First-principles data

When monoclinic Al2Si8C9O (No. 4) (start: r²SCAN) is calculated with G0W0@r²SCAN, the lowest direct r2SCAN+G0W0 bandgap is 3.72 eV and the offset of the smallest direct gap above the band gap in G0W0 starting from r2SCAN is 0.09 eV. We ran G0W0@r²SCAN on tetragonal Zn2BeP2 (No. 137) (start: r²SCAN) and found that its lowest direct r2SCAN+G0W0 bandgap is 1.60 eV and its offset of the smallest direct gap above the band gap in G0W0 starting from r2SCAN is 0.02 eV.